Computed values

YIr2 on top of O-terminated diamond(100) by r²SCAN with HSE06 band edges (remark: this method failed its lab check) → n-type SBH 3.95 eV, p-type SBH 1.35 eV
a-Lu0.7Al0.3O1.5/4H-SiC gate stack by r²SCAN with hybrid band edges (remark: a learned potential made the glass; this method failed a lab check: barrier for electrons) → ΔEc (insulator relative to the semiconductor) 0.571 eV
film of LuPd(100) (Pm-3m) on ZrGeO4(001) (I4_1/a) by r²SCAN+rVV10 with HSE06 band edges (remark: this method failed a lab check: a barrier's change between two metals on one substrate) → n-type SBH 0.63 eV, p-type SBH 5.19 eV
NiSi2 on top of Ge(111) by r²SCAN with HSE06 band edges → n-type SBH 0.57 eV, p-type SBH 0.08 eV
corundum-type In2O3(0001)/Au(111) interface by r²SCAN+rVV10 with HSE06 band edges → n-type SBH 0.59 eV
Li2SiO3(100)/Sb(0001) interface by r²SCAN+rVV10 with HSE06 band edges → n-type SBH 4.33 eV
P63/mmc Ru(10-10) on F-43m ErNiSb(110) by r²SCAN+rVV10 with HSE06 band edges (remark: this method failed a lab check: a barrier's change between two metals on one substrate; 4f levels left out) → n-type SBH 0.25 eV, p-type SBH 0.15 eV
substitutional Sb on the Si site at the type-B NiSi2/Si(111) interface, incorporated dose: 1.95x10^14 at/cm2 by r2SCAN (remark: a nearly equal site gives another shift; a lone dopant may differ; an idealized interface; this method failed its lab check) → n-type Schottky barrier height 0.39 eV, valence-band Schottky barrier 0.39 eV
CdF2(111)/Cu(001) interface by r²SCAN+rVV10 with HSE06 band edges → n-type SBH 0.41 eV
film of Ba3SnO(110) (Pm-3m) on Sc2Se3(001) (Fddd) by r²SCAN+rVV10 with HSE06 band edges (remark: this method failed a lab check: a barrier's change between two metals on one substrate) → n-type SBH 0.16 eV, p-type SBH 1.09 eV
polar orthorhombic hafnia-type ZrO2(100)/Au(111) interface by r²SCAN+rVV10 with HSE06 band edges → n-type SBH 1.77 eV [measured: Au on ZrO2: Schottky barrier for electrons = 3.5 eV (ALD film on (100) Si, internal photoemission)]
W on top of In2AsP(001) by r²SCAN with HSE06 band edges (remark: this method failed a lab check: a barrier's change between two contacts on one III–V crystal; this method failed a lab check: a barrier's change between two nitrides or other such compounds on Si or Ge) → n-type SBH -0.05 eV, p-type SBH 0.80 eV
a-Ge2In2O7/GaN gate stack by r²SCAN with hybrid band edges (remark: a learned potential made the glass; this method failed a lab check: barrier for electrons) → ΔEc (insulator relative to the semiconductor) -0.567 eV
Ir on CdZnTe2(001) by r²SCAN with HSE06 band edges (remark: this method failed a lab check: a barrier's change between two contacts on one III–V crystal; this method failed a lab check: a barrier's change between two nitrides or other such compounds on Si or Ge) → n-type SBH 0.80 eV, p-type SBH 0.68 eV
NiSi2 on top of Si(100), with interfacial Sn by r²SCAN with HSE06 band edges (remark: this method failed its lab check) → n-type SBH 0.21 eV, p-type SBH 0.91 eV
CuAl on top of GaN(0001) by r²SCAN with HSE06 band edges (remark: this method failed its lab check) → n-type SBH 1.01 eV, p-type SBH 2.15 eV
monolayer WSSe (S side down) on TaN(100) by r²SCAN+rVV10 with HSE06 band edges (remark: this method failed a lab check: a barrier's change between two contacts, against spectra) → n-type SBH 0.445 eV, p-type SBH 1.485 eV
a-Hf0.9Sc0.1O1.95/4H-SiC gate stack by r²SCAN with hybrid band edges (remark: a learned potential made the glass; this method failed a lab check: barrier for electrons) → ΔEc (insulator relative to the semiconductor) 0.851 eV
Nb3Te4 on top of AlP(001) by r²SCAN with HSE06 band edges (remark: this method failed its lab check) → n-type SBH 0.73 eV, p-type SBH 1.52 eV
Au(110)/ML WSSe (Se side down) junction by r²SCAN+rVV10 with HSE06 band edges (remark: this method failed a lab check: a barrier's change between two contacts, against spectra) → n-type SBH 0.912 eV, p-type SBH 1.018 eV
Ni2Ga3 on top of AlGaAs2(001) by r²SCAN with HSE06 band edges (remark: this method failed its lab check) → n-type SBH 0.88 eV, p-type SBH 0.86 eV
Ni3Si on top of Si(111), with interfacial Al by r²SCAN with HSE06 band edges (remark: this method failed its lab check) → n-type SBH 0.61 eV, p-type SBH 0.51 eV
IrO2(110)/ML GaTe junction by r²SCAN+rVV10 with HSE06 band edges (remark: this method failed a lab check: a barrier's change between two contacts, against spectra) → n-type SBH 1.253 eV, p-type SBH 0.869 eV
Y on top of ZnSe(001) by r²SCAN with HSE06 band edges (remark: this method failed a lab check: a barrier's change between two contacts on one III–V crystal; this method failed a lab check: a barrier's change between two nitrides or other such compounds on Si or Ge) → n-type SBH 0.16 eV, p-type SBH 2.13 eV